First-principles data

* zinc-blende AlP, titanium substituting for aluminum, charge +1, no free-carrier scattering, 1e20 defects/cm³: r2SCAN + T-matrix and Boltzmann transport (remark: this method missed its lab check on dopants that give free carriers; the defect's scattering is probably a little low) mean phonon-defect scattering rate from the force-constant change alone (1 THz) 0.14 ns⁻¹, mean phonon-defect scattering rate from the force-constant change alone (1.5 THz) 0.76 ns⁻¹, mean phonon-defect scattering rate from the force-constant change alone (2 THz) 2.7 ns⁻¹, mean phonon-defect scattering rate from the force-constant change alone (3 THz) 18 ns⁻¹, mean phonon-defect scattering rate from the force-constant change alone (4 THz) 55 ns⁻¹, mean phonon-defect scattering rate from the force-constant change alone (6 THz) 49 ns⁻¹
* ZB GaAs, hydrogen interstitial, charge -1, no free-carrier scattering, 1e20 defects/cm³: r2SCAN + T-matrix and Boltzmann transport (remark: this method missed its lab check on dopants that give free carriers; the defect's scattering is probably a little low) mean phonon-defect scattering rate from the force-constant change alone (0.5 THz) 0.042 ns⁻¹, mean phonon-defect scattering rate from the force-constant change alone (1 THz) 1.0 ns⁻¹, mean phonon-defect scattering rate from the force-constant change alone (1.5 THz) 33 ns⁻¹, mean phonon-defect scattering rate from the force-constant change alone (2 THz) 71 ns⁻¹, mean phonon-defect scattering rate from the force-constant change alone (3 THz) 41 ns⁻¹, mean phonon-defect scattering rate from the force-constant change alone (4 THz) 89 ns⁻¹
* wurtzite AlN, chlorine interstitial, charge +1, no free-carrier scattering, 1e20 defects/cm³: r2SCAN + T-matrix and Boltzmann transport (remark: this method missed its lab check on dopants that give free carriers; the defect's scattering is probably a little low) mean phonon-defect scattering rate from the force-constant change alone (2 THz) 0.82 ns⁻¹, mean phonon-defect scattering rate from the force-constant change alone (3 THz) 5.7 ns⁻¹, mean phonon-defect scattering rate from the force-constant change alone (4 THz) 26 ns⁻¹, mean phonon-defect scattering rate from the force-constant change alone (6 THz) 100 ns⁻¹, mean phonon-defect scattering rate from the force-constant change alone (8 THz) 130 ns⁻¹, mean phonon-defect scattering rate from the force-constant change alone (12 THz) 160 ns⁻¹
* wurtzite InN (P6_3mc, no. 186), phosphorus substituting for indium, charge +2, no free-carrier scattering, 1e20 defects/cm³: PBEsol (partly with r2SCAN force constants) + T-matrix and Boltzmann transport (remark: the same calculation in r2SCAN missed its lab check on dopants that give free carriers; the defect's scattering is probably a little low; the host's gap nearly or wholly closes in this functional) mean phonon-defect scattering rate from the force-constant change alone (0.5 THz) 0.0061 ns⁻¹, mean phonon-defect scattering rate from the force-constant change alone (1 THz) 0.13 ns⁻¹, mean phonon-defect scattering rate from the force-constant change alone (1.5 THz) 1.1 ns⁻¹, mean phonon-defect scattering rate from the force-constant change alone (2 THz) 6.4 ns⁻¹, mean phonon-defect scattering rate from the force-constant change alone (3 THz) 53 ns⁻¹, mean phonon-defect scattering rate from the force-constant change alone (4 THz) 68 ns⁻¹
* MgO (Fm-3m), C on Mg's site, charge -2, 2 unpaired electrons, C relaxed off the site, like an interstitial beside a vacancy, no free-carrier scattering, 1e20 defects/cm³: PBEsol (partly with r2SCAN force constants) + T-matrix and Boltzmann transport (remark: the same calculation in r2SCAN missed its lab check on dopants that give free carriers; the defect's scattering is probably a little low; leaves out scattering by the defect's spin or reorientation) mean phonon-defect scattering rate from the force-constant change alone (2 THz) 110 ns⁻¹, mean phonon-defect scattering rate from the force-constant change alone (3 THz) 330 ns⁻¹, mean phonon-defect scattering rate from the force-constant change alone (4 THz) 150 ns⁻¹, mean phonon-defect scattering rate from the force-constant change alone (6 THz) 280 ns⁻¹, mean phonon-defect scattering rate from the force-constant change alone (8 THz) 230 ns⁻¹, mean phonon-defect scattering rate from the force-constant change alone (12 THz) 270 ns⁻¹
* zinc-blende GaP (F-43m), Si on P's site, charge -1, no free-carrier scattering, 1e20 defects/cm³: HSE06 (partly with r2SCAN force constants) + T-matrix and Boltzmann transport (remark: the same calculation in r2SCAN missed its lab check on dopants that give free carriers; the defect's scattering is probably a little low) mean phonon-defect scattering rate from the force-constant change alone (0.5 THz) 0.00077 ns⁻¹, mean phonon-defect scattering rate from the force-constant change alone (1 THz) 0.014 ns⁻¹, mean phonon-defect scattering rate from the force-constant change alone (1.5 THz) 0.097 ns⁻¹, mean phonon-defect scattering rate from the force-constant change alone (2 THz) 0.58 ns⁻¹, mean phonon-defect scattering rate from the force-constant change alone (3 THz) 17 ns⁻¹
* C (Fd-3m), Zn on C's site, charge -2, no free-carrier scattering, 1e20 defects/cm³: PBEsol (partly with r2SCAN force constants) + T-matrix and Boltzmann transport (remark: the same calculation in r2SCAN missed its lab check on dopants that give free carriers; from a small supercell, whose images affect the defect strongly) mean phonon-defect scattering rate from the force-constant change alone (4 THz) 0.15 ns⁻¹, mean phonon-defect scattering rate from the force-constant change alone (6 THz) 0.80 ns⁻¹, mean phonon-defect scattering rate from the force-constant change alone (8 THz) 2.9 ns⁻¹, mean phonon-defect scattering rate from the force-constant change alone (12 THz) 30 ns⁻¹, mean phonon-defect scattering rate from the force-constant change alone (16 THz) 180 ns⁻¹, mean phonon-defect scattering rate from the force-constant change alone (24 THz) 86 ns⁻¹
* wurtzite GaN, copper substituting for gallium, charge -1, 1 unpaired electron, no free-carrier scattering, 1e20 defects/cm³: PBEsol (partly with r2SCAN force constants) + T-matrix and Boltzmann transport (remark: the same calculation in r2SCAN missed its lab check on dopants that give free carriers; the defect's scattering is probably a little low; leaves out scattering by the defect's spin or reorientation; sensitive to a small gap between the defect's levels) mean phonon-defect scattering rate from the force-constant change alone (1 THz) 19 ns⁻¹, mean phonon-defect scattering rate from the force-constant change alone (1.5 THz) 290 ns⁻¹, mean phonon-defect scattering rate from the force-constant change alone (2 THz) 170 ns⁻¹, mean phonon-defect scattering rate from the force-constant change alone (3 THz) 110 ns⁻¹, mean phonon-defect scattering rate from the force-constant change alone (4 THz) 70 ns⁻¹, mean phonon-defect scattering rate from the force-constant change alone (6 THz) 54 ns⁻¹
* zinc-blende InP (F-43m, no. 216), hydrogen substituting for phosphorus, neutral, H relaxed off the site, like an interstitial beside a vacancy, 1e20 defects/cm³: PBEsol (partly with r2SCAN force constants) + T-matrix and Boltzmann transport (remark: the same calculation in r2SCAN missed its lab check) mean phonon-defect scattering rate from the force-constant change alone (0.5 THz) 0.20 ns⁻¹, mean phonon-defect scattering rate from the force-constant change alone (1 THz) 8.4 ns⁻¹, mean phonon-defect scattering rate from the force-constant change alone (1.5 THz) 64 ns⁻¹, mean phonon-defect scattering rate from the force-constant change alone (2 THz) 69 ns⁻¹, mean phonon-defect scattering rate from the force-constant change alone (3 THz) 270 ns⁻¹
* diamond cubic Si, molybdenum interstitial, neutral, 1e20 defects/cm³: HSE06 (partly with r2SCAN force constants) + T-matrix and Boltzmann transport (remark: the same calculation in r2SCAN missed its lab check; from a small supercell, whose images affect the defect strongly) mean phonon-defect scattering rate from the force-constant change alone (1 THz) 0.032 ns⁻¹, mean phonon-defect scattering rate from the force-constant change alone (1.5 THz) 0.19 ns⁻¹, mean phonon-defect scattering rate from the force-constant change alone (2 THz) 0.82 ns⁻¹, mean phonon-defect scattering rate from the force-constant change alone (3 THz) 18 ns⁻¹, mean phonon-defect scattering rate from the force-constant change alone (4 THz) 130 ns⁻¹, mean phonon-defect scattering rate from the force-constant change alone (6 THz) 140 ns⁻¹
* β-SiC, potassium substituting for carbon, charge +3, no free-carrier scattering, 1e20 defects/cm³: r2SCAN + T-matrix and Boltzmann transport (remark: this method missed its lab check on dopants that give free carriers; the defect's scattering is probably a little low) mean phonon-defect scattering rate from the force-constant change alone (2 THz) 0.66 ns⁻¹, mean phonon-defect scattering rate from the force-constant change alone (3 THz) 5.8 ns⁻¹, mean phonon-defect scattering rate from the force-constant change alone (4 THz) 140 ns⁻¹, mean phonon-defect scattering rate from the force-constant change alone (6 THz) 58 ns⁻¹, mean phonon-defect scattering rate from the force-constant change alone (8 THz) 140 ns⁻¹, mean phonon-defect scattering rate from the force-constant change alone (12 THz) 160 ns⁻¹
* β-Ga2O3 (C2/m), N on O's site, threefold (two tetrahedral Ga neighbors) O site, charge +1, N relaxed off the site, no free-carrier scattering, 1e20 defects/cm³: PBEsol (partly with r2SCAN force constants) + T-matrix and Boltzmann transport (remark: the same calculation in r2SCAN missed its lab check on dopants that give free carriers; the defect's scattering is probably a little low; the longest shear waves are probably too slow) mean phonon-defect scattering rate from the force-constant change alone (1 THz) 0.21 ns⁻¹
* zinc-blende InAs, phosphorus substituting for arsenic, neutral, 1e20 defects/cm³: PBEsol (partly with r2SCAN force constants) + T-matrix and Boltzmann transport (remark: the same calculation in r2SCAN missed its lab check; the host's gap nearly or wholly closes in this functional) mean phonon-defect scattering rate from the force-constant change alone (0.5 THz) 0.0024 ns⁻¹, mean phonon-defect scattering rate from the force-constant change alone (1 THz) 0.10 ns⁻¹, mean phonon-defect scattering rate from the force-constant change alone (1.5 THz) 6.3 ns⁻¹, mean phonon-defect scattering rate from the force-constant change alone (2 THz) 7.8 ns⁻¹
* zinc-blende BP (F-43m), Zr on B's site, charge +1, Zr relaxed off the site, no free-carrier scattering, 1e20 defects/cm³: r2SCAN + T-matrix and Boltzmann transport (remark: this method missed its lab check on dopants that give free carriers) mean phonon-defect scattering rate from the force-constant change alone (1.5 THz) 0.14 ns⁻¹, mean phonon-defect scattering rate from the force-constant change alone (2 THz) 0.45 ns⁻¹, mean phonon-defect scattering rate from the force-constant change alone (3 THz) 2.5 ns⁻¹, mean phonon-defect scattering rate from the force-constant change alone (4 THz) 9.3 ns⁻¹, mean phonon-defect scattering rate from the force-constant change alone (6 THz) 180 ns⁻¹, mean phonon-defect scattering rate from the force-constant change alone (8 THz) 160 ns⁻¹
* Ga1 In1 O4 Zn1 (R3m, no. 160), selenium substituting for oxygen, ordered model, (1 Ga + 3 Zn)-coordinated O site, neutral, 1e20 defects/cm³: HSE06 (partly with r2SCAN force constants) + T-matrix and Boltzmann transport (remark: the same calculation in r2SCAN missed its lab check; the real, disordered material conducts heat much less well) mean phonon-defect scattering rate from the force-constant change alone (0.5 THz) 0.0078 ns⁻¹, mean phonon-defect scattering rate from the force-constant change alone (1 THz) 0.15 ns⁻¹, mean phonon-defect scattering rate from the force-constant change alone (1.5 THz) 1.2 ns⁻¹, mean phonon-defect scattering rate from the force-constant change alone (2 THz) 8.9 ns⁻¹, mean phonon-defect scattering rate from the force-constant change alone (3 THz) 58 ns⁻¹, mean phonon-defect scattering rate from the force-constant change alone (4 THz) 51 ns⁻¹
* zinc-blende Ge0.5Si0.5, calcium substituting for germanium, ordered model, charge -2, Ca relaxed off the site, no free-carrier scattering, 1e20 defects/cm³: HSE06 (partly with r2SCAN force constants) + T-matrix and Boltzmann transport (remark: the same calculation in r2SCAN missed its lab check on dopants that give free carriers; from a small supercell, whose images affect the defect strongly; the real, disordered material conducts heat much less well) mean phonon-defect scattering rate from the force-constant change alone (0.5 THz) 0.082 ns⁻¹, mean phonon-defect scattering rate from the force-constant change alone (1 THz) 1.6 ns⁻¹, mean phonon-defect scattering rate from the force-constant change alone (1.5 THz) 70 ns⁻¹, mean phonon-defect scattering rate from the force-constant change alone (2 THz) 67 ns⁻¹, mean phonon-defect scattering rate from the force-constant change alone (3 THz) 160 ns⁻¹, mean phonon-defect scattering rate from the force-constant change alone (4 THz) 130 ns⁻¹
* cubic GaSb, boron substituting for antimony, charge -2, no free-carrier scattering, 1e20 defects/cm³: r2SCAN + T-matrix and Boltzmann transport (remark: this method missed its lab check on dopants that give free carriers; the defect's scattering is probably a little low) mean phonon-defect scattering rate from the force-constant change alone (0.5 THz) 0.018 ns⁻¹, mean phonon-defect scattering rate from the force-constant change alone (1 THz) 0.48 ns⁻¹, mean phonon-defect scattering rate from the force-constant change alone (1.5 THz) 12 ns⁻¹, mean phonon-defect scattering rate from the force-constant change alone (2 THz) 57 ns⁻¹, mean phonon-defect scattering rate from the force-constant change alone (3 THz) 5.4 ns⁻¹
* β-Si3N4, phosphorus substituting for silicon, charge +1, no free-carrier scattering, 1e20 defects/cm³: r2SCAN + T-matrix and Boltzmann transport (remark: this method missed its lab check on dopants that give free carriers; the defect's scattering is probably a little low; this method makes the pure crystal's conductivity far too high) mean phonon-defect scattering rate from the force-constant change alone (2 THz) 0.031 ns⁻¹, mean phonon-defect scattering rate from the force-constant change alone (3 THz) 0.38 ns⁻¹, mean phonon-defect scattering rate from the force-constant change alone (4 THz) 0.64 ns⁻¹, mean phonon-defect scattering rate from the force-constant change alone (6 THz) 3.6 ns⁻¹, mean phonon-defect scattering rate from the force-constant change alone (8 THz) 12 ns⁻¹, mean phonon-defect scattering rate from the force-constant change alone (12 THz) 24 ns⁻¹
* rutile SnO2, nitrogen substituting for oxygen, charge -1, no free-carrier scattering, 1e20 defects/cm³: r2SCAN + T-matrix and Boltzmann transport (remark: this method missed its lab check on dopants that give free carriers; the defect's scattering is probably a little low) mean phonon-defect scattering rate from the force-constant change alone (1.5 THz) 0.072 ns⁻¹, mean phonon-defect scattering rate from the force-constant change alone (2 THz) 0.28 ns⁻¹, mean phonon-defect scattering rate from the force-constant change alone (3 THz) 6.6 ns⁻¹, mean phonon-defect scattering rate from the force-constant change alone (4 THz) 16 ns⁻¹, mean phonon-defect scattering rate from the force-constant change alone (6 THz) 25 ns⁻¹, mean phonon-defect scattering rate from the force-constant change alone (8 THz) 29 ns⁻¹
* bixbyite In2O3 (Ia-3, no. 206), arsenic substituting for oxygen, charge +1, As relaxed off the site, no free-carrier scattering, 1e20 defects/cm³: r2SCAN + T-matrix and Boltzmann transport (remark: this method missed its lab check on dopants that give free carriers; the defect's scattering is probably a little low) mean phonon-defect scattering rate from the force-constant change alone (0.5 THz) 0.14 ns⁻¹, mean phonon-defect scattering rate from the force-constant change alone (1 THz) 2.5 ns⁻¹, mean phonon-defect scattering rate from the force-constant change alone (1.5 THz) 18 ns⁻¹, mean phonon-defect scattering rate from the force-constant change alone (2 THz) 77 ns⁻¹, mean phonon-defect scattering rate from the force-constant change alone (3 THz) 110 ns⁻¹, mean phonon-defect scattering rate from the force-constant change alone (4 THz) 96 ns⁻¹
* c-BAs, silicon substituting for arsenic, charge -1, no free-carrier scattering, 1e20 defects/cm³: r2SCAN + T-matrix and Boltzmann transport (remark: this method missed its lab check on dopants that give free carriers) mean phonon-defect scattering rate from the force-constant change alone (1.5 THz) 0.0021 ns⁻¹, mean phonon-defect scattering rate from the force-constant change alone (2 THz) 0.0079 ns⁻¹, mean phonon-defect scattering rate from the force-constant change alone (3 THz) 0.067 ns⁻¹, mean phonon-defect scattering rate from the force-constant change alone (4 THz) 0.64 ns⁻¹, mean phonon-defect scattering rate from the force-constant change alone (6 THz) 2.8 ns⁻¹, mean phonon-defect scattering rate from the force-constant change alone (8 THz) 3.6 ns⁻¹
* alpha-Al2O3 (R-3c, no. 167), iridium substituting for aluminum, neutral, 1e20 defects/cm³: r2SCAN + T-matrix and Boltzmann transport (remark: this method missed its lab check) mean phonon-defect scattering rate from the force-constant change alone (2 THz) 0.35 ns⁻¹, mean phonon-defect scattering rate from the force-constant change alone (3 THz) 1.8 ns⁻¹, mean phonon-defect scattering rate from the force-constant change alone (4 THz) 5.9 ns⁻¹, mean phonon-defect scattering rate from the force-constant change alone (6 THz) 28 ns⁻¹, mean phonon-defect scattering rate from the force-constant change alone (8 THz) 46 ns⁻¹, mean phonon-defect scattering rate from the force-constant change alone (12 THz) 97 ns⁻¹
* zincite (ZnO), lithium interstitial, charge +1, no free-carrier scattering, 1e20 defects/cm³: PBEsol (partly with r2SCAN force constants) + T-matrix and Boltzmann transport (remark: the same calculation in r2SCAN missed its lab check on dopants that give free carriers; the defect's scattering is probably a little low) mean phonon-defect scattering rate from the force-constant change alone (1.5 THz) 1.3 ns⁻¹, mean phonon-defect scattering rate from the force-constant change alone (2 THz) 5.6 ns⁻¹, mean phonon-defect scattering rate from the force-constant change alone (3 THz) 49 ns⁻¹, mean phonon-defect scattering rate from the force-constant change alone (4 THz) 60 ns⁻¹
* BN (F-43m), Mg on B's site, charge +1, 2 unpaired electrons, no free-carrier scattering, 1e20 defects/cm³: r2SCAN + T-matrix and Boltzmann transport (remark: this method missed its lab check on dopants that give free carriers; the defect's scattering is probably a little low; leaves out scattering by the defect's spin or reorientation; rough, as its spin state depends on the k-points; sensitive to a small gap between the defect's levels) mean phonon-defect scattering rate from the force-constant change alone (3 THz) 0.36 ns⁻¹, mean phonon-defect scattering rate from the force-constant change alone (4 THz) 1.3 ns⁻¹, mean phonon-defect scattering rate from the force-constant change alone (6 THz) 8.3 ns⁻¹, mean phonon-defect scattering rate from the force-constant change alone (8 THz) 44 ns⁻¹, mean phonon-defect scattering rate from the force-constant change alone (12 THz) 250 ns⁻¹, mean phonon-defect scattering rate from the force-constant change alone (16 THz) 130 ns⁻¹
* zinc-blende AlSb, tin substituting for aluminum, charge +1, no free-carrier scattering, 1e20 defects/cm³: PBEsol (partly with r2SCAN force constants) + T-matrix and Boltzmann transport (remark: the same calculation in r2SCAN missed its lab check on dopants that give free carriers; the defect's scattering is probably a little low) mean phonon-defect scattering rate from the force-constant change alone (0.5 THz) 0.0043 ns⁻¹, mean phonon-defect scattering rate from the force-constant change alone (1 THz) 0.13 ns⁻¹, mean phonon-defect scattering rate from the force-constant change alone (1.5 THz) 3.3 ns⁻¹, mean phonon-defect scattering rate from the force-constant change alone (2 THz) 15 ns⁻¹, mean phonon-defect scattering rate from the force-constant change alone (3 THz) 2.6 ns⁻¹